First-principles data

When Hf5NbN6 (R32) is calculated with PBEsol+DMFT, the largest lasting moment of a d shell in the paramagnet is 0.097 μB and the largest instantaneous moment of a d shell is 1.591 μB. We ran r²SCAN on anticotunnite Mg2Si and found that its lattice constant a is 7.006 Å, its lattice constant b is 4.189 Å, its lattice constant c is 7.993 Å, its density is 2.171 g/cm³, its mean distance to the nearest neighbour is 2.686 Å and its shortest distance between two atoms is 2.634 Å. Measurements on Mg2Si (phase not stated) find a density of 2 g/cm³ (293 K, approximate value, cubic crystals).